Calculated properties

NbSiC2 [P63mc] by DFT-PBE → electronic density of states near the Fermi level (within about 0.2 eV) 0.409 states/eV per atom
Ga2NP [P3m1], with the lattice vectors of Al2NP by RPBE → electronic density of states near the Fermi level (within about 0.2 eV) 0.072 states/eV per atom
NbWO5 [I4mm], at p = 3 GPa by DFT-PBE → electronic density of states near the Fermi level (within about 0.2 eV) 0.270 states/eV per atom
B2 CoAl [Pm-3m], on the lattice of CoFe by DFT-PBEsol → electronic density of states near the Fermi level (within about 0.2 eV) 0.388 states/eV per atom, maximum local spin moment 0.000 μB
NbN [Fm-3m] by DFT (LDA) → electronic density of states near the Fermi level (within about 0.2 eV) 0.470 states/eV per atom, Fermi velocity averaged over the Fermi surface 8.557 10⁵ m/s, energy relative to the WC-type phase 161.1 meV atom⁻¹
BeGa [P-6m2], at p = 8 GPa by PBE+D3(BJ) → electronic density of states near the Fermi level (within about 0.2 eV) 0.325 states/eV per atom
ordered Sn0.25Ge0.625Si0.125 [P3m1] by DFT-PBE → electronic density of states near the Fermi level (within about 0.2 eV) 0.086 states/eV per atom
HfNb2N3 [P-3m1] by DFT-PBEsol → electronic density of states near the Fermi level (within about 0.2 eV) 0.423 states/eV per atom
Hf2TiTe6 [P-3m1] by vdW-DF-cx → electronic density of states near the Fermi level (within about 0.2 eV) 0.373 states/eV per atom
Mn3Co3Pt2 [P4mm], -1.2% uniaxial strain along [110] by DFT (LDA) (remark: not the ground state) → electronic density of states near the Fermi level (within about 0.2 eV) 1.221 states/eV per atom, degree of spin polarisation around EF -25.32 %, maximum local spin moment 3.414 μB
IrAl [Pm-3m], with the lattice vectors of CoAl by DFT-PBEsol → electronic density of states near the Fermi level (within about 0.2 eV) 0.148 states/eV per atom, Hill shear modulus 207.2 GPa, modulus of elasticity (Hill average) 548.2 GPa, stiffness matrix element C11 717.0 GPa, stiffness matrix element C12 413.8 GPa, stiffness matrix element C44 255.5 GPa
Hf3Mn [P4/mmm] by DFT-PBE → electronic density of states near the Fermi level (within about 0.2 eV) 1.278 states/eV per atom, Fermi velocity averaged over the Fermi surface 2.871 10⁵ m/s